Calculated properties

crystal  symmetry  system  experimental value  method  remark  result
Sn₆Ru₄Y  I4̄2m, no. 121  point defect Bi_{Sn} (site 1 of 2), on 1 of 18 sublattice sites  -  PBEsol  -  substitutional energy 0.38 eV
Sn3Br2I4  P-3m1  Se substituting for Br, 25% Se  -  rVV10  doubtful: the moment doesn't fit the electron count, so bands are partly filled on this k-mesh  theoretical width of the largest electronic gap close to EF 0.909 eV; theoretical energy separation between the highest filled and lowest empty states 0.000 eV
Al₂Au₂STe₃  P1, no. 1  -  -  PBEsol  -  ρ_calc 6.804 g/cm3; average nearest-neighbor distance ⟨dNN⟩ 2.456 angstrom; average distance between Au and its 4 nearest neighbours 2.786 angstrom
CuAuNi₂  I4̄m2, no. 119  -  -  EAM (force field)  -  elastic stiffness constant C44 61.60 GPa; Poisson's ratio (Voigt–Reuss–Hill average) 0.360; vL (polycrystal) 3.723 km/s; shear sound speed (polycrystalline) 1.742 km/s; Debye temperature from elastic wave velocities 250.9 K
Al₄Zn₃La₂Mg  C222, no. 21  point defect Hg_{Al} (site 1 of 3), on 1 of 12 sublattice sites  -  HSE06  -  substitutional energy 0.21 eV
Au₂Y  I4/mmm, no. 139  (001) surface, film 8.9 angstroms in thickness  -  HSE06  -  vacuum work function 4.67 eV
InLiCa₁₀  P1̄, no. 2  -  -  HSE06  -  theoretical band gap 0.00 eV
SnGa₂Au₅La  P4/mmm, no. 123  -  -  r2SCAN+SOC  -  N(E) within ~0.4 eV of EF 0.384 states/eV per atom
BiSc₃Te₂  I4/mmm, no. 139  -  -  r2SCAN+D3(BJ)-ATM  -  formation energy -1.18 eV per atom
SnRuCa  P4/nmm, no. 129  (100) surface, film 11.3 angstroms in thickness  -  BLYP  -  N(E) within ~0.2 eV of EF 0.616 states/eV per atom
TaWMo2  P4/mmm  neutral Mo vacancy, 32-atom cell, from the pure elements  -  r2SCAN  -  E_f 3.98 eV
IrMo  P4/mmm, no. 123  (110) surface, film 9.7 angstroms in thickness  -  SCAN+rVV10  -  vacuum work function 4.79 eV
BiGaNi₅  P4/mmm, no. 123  -  -  LDA  -  N(E) within ~0.4 eV of EF 0.776 states/eV per atom
Ga₂GeTe  I4̄2d, no. 122  -  -  PBEsol  -  volume per atom 26.5 Å³ per atom
trirutile Ta₂ZnO₆  -  point defect Ru_{Zn}, on 1 of 4 sublattice sites  undoped Ta2ZnO6 (Pbcn): band gap 4.36 eV  HSE06  -  theoretical width of the largest electronic gap close to EF 2.098 eV; theoretical energy separation between the highest filled and lowest empty states 2.098 eV
CdK₄Cl₆  R3̄c, no. 167  neutral point defect Liᵢ, 44-atom simulation cell  -  HSE06  doubtful: the k-mesh, or the interpolation on it, may be too coarse  theoretical width of the largest electronic gap close to EF 4.750 eV